Simulation summary

Ir3Au [P4/mmm, tetragonal]
functional: GGA-PBEsol
electronic DOS in a window of about ±0.2 eV centered on the Fermi energy: 0.783 states/eV per atom
average band velocity magnitude at EF: 5.365 10⁵ m/s
ΔE (vs. I4/mmm phase): -140.6 meV atom⁻¹